Task: estimate the PBEsol result for Cu₂FeAlO₄ (11-20) (No. 164) (film 4.2 angstroms in thickness) (remark: doubtful).
Answer: E_vac − E_CBM 4.25 eV

Task: estimate the rVV10 result for an ultrathin sheet of B₂S₂O₉ (No. 5) (N = 3 layers).
Answer: E_vac − E_CBM 3.11 eV